Simulation summary

WTe₂, two-dimensional structure by CHGNet 0.3.0 (machine-learned potential) → lowest Γ-point phonon frequency excluding acoustic modes (imaginary reported as negative) 85.10 cm⁻¹
pyrochlore In₂Ge₂O₇, (110) in-plane biaxial strain of -1% by GGA-PBE → average electron effective mass 0.18 m_e
In₂GaAl₄P₇ (Imm2, orthorhombic), (001) in-plane biaxial strain of +1% by GGA-PBE → distance from indium to the furthest atom in its first coordination sphere 2.573 Å, out-of-plane strain ε_⊥ for the (001) orientation -0.982 %
alpha-WO₃ (P4/ncc, tetragonal) by GGA-PBEsol → calculated E_g^dir 0.998 eV; vs experiment: WO3 (P21/c): smallest direct gap = 3.5 eV (direct optical gap, photoelectrochemical)
ordered Hg₀.₂Zn₀.₈S (R3m, rhombohedral), shear strain of +2.4% between the [0001] and [112̄0] directions by GGA-PBEsol → average electron effective mass 0.13 m_e
TiSiO₄ (Cmmm, orthorhombic), (010) in-plane biaxial strain of +1% by GGA-PBE → mean atomic volume 9.5 Å^3/atom
Mo2SSeTe2 (P3m1), -1.5% biaxial strain in the (0001) plane by HSE06@PBE → calculated E_g^dir 1.186 eV
layered perovskite Sr₂MoO₄, (001) in-plane biaxial strain of -3% by PET-OMAD-S (machine-learned potential) → mean atomic volume 13.2 Å^3/atom
SnPb₃Ge₄ (P4̄3m, cubic) by GGA-PBEsol → calculated density 6.984 g/cm³, mean distance to the closest neighbouring atom 2.690 Å, lattice parameter along the a axis 6.258 Å, average distance from the Pb site to its 4 nearest neighbors 2.724 Å
WNb₂VO₈ (Pm, monoclinic), ε_[100] = -1.5%, uniaxial by GGA-PBEsol → mean atomic volume 11.0 Å^3/atom
CdSe₂O₅ (C2/c, monoclinic) by PBE+D3(BJ) (remark: doubtful: it includes the strain energy of another functional's geometry) → E_form -0.80 eV/atom; vs experiment: CdSe2O5 (phase not stated): formation enthalpy = -828 kJ/mol (298 K)
NbRu2Al (P4/mmm), +2.4% uniaxial strain along [100] by r²SCAN → D(E) averaged from about 0.2 eV below to about 0.2 eV above E_F 0.281 states/eV per atom
ordered GaTe₀.₅Se₀.₅ (P6̄m2, hexagonal), ε_[11̄00] = -3%, uniaxial by MACE-MPA-0+D3(BJ) (machine-learned potential) → mean atomic volume 26.5 Å^3/atom
SnSi₅ (P3m1, trigonal) by GGA-PBEsol (remark: without LO-TO splitting) → highest optical phonon frequency at Γ 481 cm⁻¹
Zn₃Ge₃P₄F₄ (Imm2, orthorhombic) by GGA-PBE → lattice parameter along the a axis 7.594 Å, lattice constant b 7.703 Å, cell parameter along the c axis 9.188 Å, calculated density 3.793 g/cm³, mean distance to the closest neighbouring atom 2.131 Å
SnGeRhVS₆, two-dimensional structure by optB86b-vdW (remark: doubtful: it includes the strain energy of another functional's geometry) → E_form -0.51 eV/atom
Ru₅Pt (P6̄m2, hexagonal) by GGA-PBE → lowest Γ-point phonon frequency excluding acoustic modes (imaginary reported as negative) 68.87 cm⁻¹
ZrCu₃O₄ (P2/m, monoclinic), under 1.5 GPa pressure by WC → magnetic moment 0.11 μ_B/atom
alpha-BiI, starting from C2/m structure 2 by PBE+D3(BJ) → calculated density 7.132 g/cm³, mean distance to the closest neighbouring atom 3.088 Å, lattice parameter along the a axis 14.37 Å, lattice constant b 4.380 Å, cell parameter along the c axis 19.91 Å, lattice parameter β (conventional cell) 92.66 °
PbSe (P6₃/mmc, hexagonal) by GGA-PBE → E_form -0.47 eV/atom; vs experiment: PbSe (Fm-3m): formation enthalpy = -98.5 kJ/mol (298.15 K)
PbSiC₂ (R3m, rhombohedral) by LDA → calculated E_g^dir 0.845 eV
GeSe, two-dimensional structure by GGA-PBEsol → CBM depth below vacuum 3.51 eV
LuGa2AlS6 (R3) by SevenNet-l3i5+D3(BJ) (machine-learned potential) (remark: without LO-TO splitting) → highest optical phonon frequency at Γ 376 cm⁻¹
WMoS2Se2 (P-6m2), +1.5% uniaxial strain along [1-100], other dimensions held by GFN1-xTB (tight binding) → harmonic average of the effective mass of holes over crystal directions 1.027 m_e, elastic strain energy 2.043 meV atom⁻¹, applied uniaxial stress (σ > 0 for tension) 2.355 GPa